Simulation summary

We ran r²SCAN on an O atom (bonded to 1 In and 3 Zn; 3.14 Å from the defect) at an O vacancy (charge 0; the missing O was bonded to 1 In and 3 Zn; nearest metals Zn at 1.7 Å, In at 1.8 Å, Zn at 2.1 Å, Zn at 2.2 Å and Zn at 3.2 Å) in amorphous In-Zn-O with In:Zn = 1:5 (remark: such values missed their lab check; a learned potential made the glass; includes a lasting rearrangement of the glass) and found that its C_Q(¹⁷O) is 3.40 MHz and its asymmetry parameter of the nuclear quadrupole interaction is 0.13. We ran HSE06 on r2SCAN geometries on an O atom (bonded to 3 In; 3.03 Å from the defect) at two interstitial H from a split H2 (charge 0; as one H on metal and a hydroxyl; the metals nearest to either H are In at 1.8 Å, Zn at 2.3 Å, Zn at 2.4 Å, In at 2.8 Å and In at 2.8 Å) in amorphous In-Zn oxide (In:Zn = 5:1) (remark: such values missed their lab check; a learned potential made the glass) and found that its C_Q(¹⁷O) is 8.20 MHz. When an O atom (bonded to 3 Ga; 2.96 Å from the defect) at interstitial H (charge -1; as H on metal; nearest metals Ga at 1.5 Å, Ga at 2.5 Å, Ga at 2.8 Å, Ga at 3.2 Å and Ga at 3.4 Å) in amorphous Ga2O3 (a-Ga2O3) is calculated with HSE06 on r2SCAN geometries (remark: such values missed their lab check; a learned potential made the glass; usually not the lowest form at this charge), the C_Q(¹⁷O) is 6.59 MHz. When an O atom (bonded to 2 Ga and 1 Zn; 3.27 Å from the defect) at an O vacancy (charge +2; the missing O was bonded to 3 Ga; nearest metals Ga at 2.6 Å, Ga at 2.7 Å, Ga at 2.8 Å, Ga at 3.0 Å and Ga at 3.4 Å) in amorphous Ga-Zn-O with Ga:Zn = 5:1 is calculated with HSE06 on r2SCAN geometries (remark: such values missed their lab check; a learned potential made the glass; the sign means little, as η is near 1), the C_Q(¹⁷O) is -5.78 MHz. We ran r²SCAN on an O atom (bonded to 1 In and 3 Zn; 3.88 Å from the defect) at two interstitial H from a split H2 (charge 0; as one H on metal and a hydroxyl; the metals nearest to either H are Zn at 1.6 Å, Zn at 2.4 Å, Zn at 2.4 Å, Zn at 2.5 Å and In at 2.6 Å) in amorphous In-Zn-O with In:Zn = 1:2 (remark: such values missed their lab check; a learned potential made the glass) and found that its C_Q(¹⁷O) is -2.95 MHz and its asymmetry parameter of the nuclear quadrupole interaction is 0.63. We ran r²SCAN on an O atom (bonded to 3 Ga; 3.06 Å from the defect) at interstitial H (charge -1; as a hydroxyl; nearest metals Ga at 2.4 Å, Ga at 2.4 Å, Ga at 2.5 Å, In at 2.6 Å and Ga at 2.8 Å) in amorphous In-Ga-Zn-O (In:Ga:Zn = 1:4:1) (remark: such values missed their lab check; a learned potential made the glass; metals trap two of the electrons, and in HSE06 such forms are almost never as stable as charge +1; includes a lasting rearrangement of the glass) and found that its C_Q(¹⁷O) is 6.16 MHz and its asymmetry parameter of the nuclear quadrupole interaction is 0.45. When an O atom (neighbours Ga at 1.84 Å (which has 5 O), In at 2.09 Å (4 O), In at 2.17 Å (5 O); 2.44 Å from the defect) at an O vacancy holding two H (charge 0; as two H on metals; the missing O was bonded to 2 In and 1 Ga; nearest metals Ga at 1.9 Å, In at 2.0 Å, In at 2.1 Å, In at 3.4 Å and In at 3.8 Å) in amorphous In-Ga oxide (In:Ga = 2:1) is calculated with HSE06 on r2SCAN geometries (remark: such values missed their lab check; a learned potential made the glass; the structure isn't a minimum in HSE06; includes a lasting rearrangement of the glass), the C_Q(¹⁷O) is 4.52 MHz and the asymmetry parameter of the nuclear quadrupole interaction is 0.28. We ran LAK on r2SCAN geometries on an O atom (bonded to 3 Ga at 1.88 to 1.95 Å) in amorphous In-Ga-O with In:Ga = 1:5 (defect-free, quenched sample 6) (remark: such values missed their lab check; a learned potential made the glass) and found that its C_Q(¹⁷O) is 5.73 MHz. When an O atom (bonded to 2 Ga and 1 Zn; 3.29 Å from the defect) at an O vacancy holding one H (charge +1; as H on metal; the missing O was bonded to 2 In, 1 Ga and 1 Zn; nearest metals Ga at 1.8 Å, Zn at 2.1 Å, In at 2.2 Å, In at 2.5 Å and In at 3.4 Å) in amorphous In-Ga-Zn-O (In:Ga:Zn = 3:2:1) is calculated with LAK on r2SCAN geometries (remark: such values missed their lab check; a learned potential made the glass), the C_Q(¹⁷O) is 5.22 MHz. We ran r²SCAN on an O atom (bonded to 1 In and 2 Ga; 3.14 Å from the defect) at an O vacancy (charge +2; the missing O was bonded to 2 In and 1 Ga; nearest metals Ga at 2.0 Å, In at 2.5 Å, In at 3.0 Å, In at 3.2 Å and Ga at 3.4 Å) in amorphous In-Ga-O with In:Ga = 3:1 (remark: such values missed their lab check; a learned potential made the glass; includes a lasting rearrangement of the glass) and found that its C_Q(¹⁷O) is 5.24 MHz and its asymmetry parameter of the nuclear quadrupole interaction is 0.05. When an O atom (bonded to 1 Ga and 3 Zn; 3.22 Å from the defect) at an O vacancy (charge +2; the missing O was bonded to 2 Ga and 1 Zn; nearest metals Zn at 1.8 Å, Ga at 2.1 Å, Ga at 2.6 Å, Zn at 3.0 Å and Ga at 3.3 Å) in amorphous Ga-Zn-O with Ga:Zn = 2:1 is calculated with HSE06 on r2SCAN geometries (remark: such values missed their lab check; a learned potential made the glass), the C_Q(¹⁷O) is 2.56 MHz. We ran HSE06 on r2SCAN geometries on an O atom (bonded to 1 In and 3 Zn; 3.62 Å from the defect) at an O vacancy holding two H (charge 0; as two H on metals; the missing O was bonded to 2 In and 2 Zn; nearest metals In at 2.0 Å, Zn at 2.0 Å, Zn at 2.2 Å, In at 2.7 Å and Ga at 3.3 Å) in a-InGaZnO4 obtained at a quenching rate of 3 K ps⁻¹ (remark: such values missed their lab check; a learned potential made the glass) and found that its C_Q(¹⁷O) is 1.45 MHz. We ran LAK on r2SCAN geometries on an O atom (bonded to 2 In and 1 Zn; 1.85 Å from the defect) at an O vacancy holding two H (charge +2; as one H on metal and a hydroxyl; the missing O was bonded to 4 In; nearest metals In at 2.1 Å, In at 2.3 Å, In at 2.5 Å, In at 2.6 Å and Ga at 3.3 Å) in amorphous In-Ga-Zn-O (In:Ga:Zn = 4:1:1) (remark: such values missed their lab check; a learned potential made the glass) and found that its C_Q(¹⁷O) is 4.78 MHz. When an O atom (bonded to 2 In and 1 Ga at 1.87 to 2.02 Å) in amorphous In-Ga-Zn oxide (In:Ga:Zn = 10:1:1) (defect-free, quenched sample 5) is calculated with r2SCAN with semicore states (remark: such values missed their lab check; a learned potential made the glass), the C_Q(¹⁷O) is 5.13 MHz. When an O atom (bonded to 2 Ga and 1 Zn; 3.23 Å from the defect) at interstitial H (charge +1; as a hydroxyl; nearest metals Ga at 2.4 Å, Zn at 2.6 Å, Zn at 2.7 Å, In at 2.7 Å and Ga at 3.0 Å) in amorphous In-Ga-Zn oxide (In:Ga:Zn = 2:1:3) is calculated with HSE06 on r2SCAN geometries (remark: such values missed their lab check; a learned potential made the glass), the C_Q(¹⁷O) is 3.93 MHz. We ran r²SCAN on an O atom (bonded to 2 In and 1 Ga; 3.11 Å from the defect) at interstitial H (charge +1; as a hydroxyl; nearest metals Ga at 2.6 Å, In at 2.7 Å, In at 2.7 Å, Zn at 3.2 Å and Ga at 3.2 Å) in amorphous In-Ga-Zn oxide (In:Ga:Zn = 2:3:1) (remark: such values missed their lab check; a learned potential made the glass; includes a lasting rearrangement of the glass) and found that its C_Q(¹⁷O) is 5.22 MHz and its asymmetry parameter of the nuclear quadrupole interaction is 0.17. We ran HSE06 on r2SCAN geometries on an O atom (bonded to 1 Ga and 3 Zn; to 1 Ga and 2 Zn without the defect; 3.00 Å from the defect) at an O vacancy holding two H (charge 0; as two H on metals; the missing O was bonded to 4 Zn; nearest metals Zn at 1.6 Å, Zn at 2.1 Å, Zn at 2.1 Å, Zn at 2.7 Å and Zn at 3.5 Å) in amorphous Ga-Zn-O with Ga:Zn = 1:5 (remark: such values missed their lab check; a learned potential made the glass; includes a lasting rearrangement of the glass; the sign means little, as η is near 1) and found that its C_Q(¹⁷O) is 2.72 MHz. We ran HSE06 on r2SCAN geometries on an O atom (bonded to 2 In and 2 Ga; 3.26 Å from the defect) at an O vacancy (charge 0; the missing O was bonded to 1 In and 2 Ga; nearest metals Ga at 1.5 Å, In at 1.9 Å, Ga at 2.4 Å, In at 3.2 Å and Ga at 3.6 Å) in amorphous In-Ga-O with In:Ga = 1:2 (remark: such values missed their lab check; a learned potential made the glass) and found that its C_Q(¹⁷O) is 3.33 MHz. We ran LAK on r2SCAN geometries on an O atom (bonded to 1 In, 1 Ga and 1 Zn; 3.26 Å from the defect) at interstitial H (charge +1; as a hydroxyl; nearest metals Ga at 2.3 Å, Zn at 2.4 Å, Zn at 2.5 Å, Zn at 2.7 Å and Ga at 2.9 Å) in amorphous In-Ga-Zn-O (In:Ga:Zn = 1:3:2) (remark: such values missed their lab check; a learned potential made the glass; includes a lasting rearrangement of the glass) and found that its C_Q(¹⁷O) is 5.98 MHz. We ran HSE06 on r2SCAN geometries on an O atom (bonded to 2 Ga and 1 Zn; 3.15 Å from the defect) at interstitial H (charge -1; as a hydroxyl; nearest metals Zn at 2.2 Å, Zn at 2.3 Å, Zn at 2.4 Å, Zn at 2.5 Å and Zn at 2.8 Å) in amorphous Ga-Zn oxide (Ga:Zn = 1:1) (remark: such values missed their lab check; a learned potential made the glass; metals trap two of the electrons; includes a lasting rearrangement of the glass) and found that its C_Q(¹⁷O) is 5.57 MHz. When an O atom (bonded to 1 In and 3 Zn; 3.60 Å from the defect) at an O vacancy with one H 4.0 Å away (charge -1; as H on metal; the missing O was bonded to 2 In and 2 Zn; the metals nearest to the vacant site are Ga at 1.6 Å, In at 1.6 Å, Zn at 2.1 Å, Ga at 3.2 Å and Zn at 3.4 Å) in amorphous In-Ga-Zn-O (In:Ga:Zn = 3:1:1) is calculated with HSE06 on r2SCAN geometries (remark: such values missed their lab check; a learned potential made the glass; it may ionize in a larger cell; metals trap two of the electrons, and in HSE06 such forms are almost never as stable as charge +1; the sign means little, as η is near 1), the C_Q(¹⁷O) is -0.92 MHz. When an O atom (bonded to 2 In and 2 Ga; to 2 In and 1 Ga without the defect; 2.80 Å from the defect) at an O vacancy holding two H (charge 0; as two H on metals; the missing O was bonded to 2 Ga and 1 Zn; nearest metals Ga at 1.7 Å, Zn at 2.6 Å, Ga at 2.6 Å, Ga at 3.1 Å and Ga at 3.1 Å) in amorphous In-Ga-Zn-O (In:Ga:Zn = 1:2:1) is calculated with HSE06 on r2SCAN geometries (remark: such values missed their lab check; a learned potential made the glass; includes a lasting rearrangement of the glass), the C_Q(¹⁷O) is 2.76 MHz. When an O atom (bonded to 3 In; 3.27 Å from the defect) at an O vacancy (charge 0; the missing O was bonded to 3 In and 1 Ga; nearest metals Ga at 1.6 Å, In at 2.1 Å, In at 2.6 Å, In at 2.6 Å and Ga at 3.6 Å) in amorphous In-Ga-O with In:Ga = 1:1 is calculated with r²SCAN (remark: such values missed their lab check; a learned potential made the glass), the C_Q(¹⁷O) is 4.34 MHz and the asymmetry parameter of the nuclear quadrupole interaction is 0.55. We ran r²SCAN on an O atom (bonded to 3 In and 1 Zn; 3.32 Å from the defect) at an O vacancy (charge +2; the missing O was bonded to 2 In and 1 Zn; nearest metals In at 2.4 Å, Zn at 2.6 Å, In at 2.8 Å, In at 3.0 Å and In at 3.1 Å) in amorphous In-Zn oxide (In:Zn = 2:1) (remark: such values missed their lab check; a learned potential made the glass; the sign means little, as η is near 1) and found that its C_Q(¹⁷O) is -2.38 MHz and its asymmetry parameter of the nuclear quadrupole interaction is 0.93.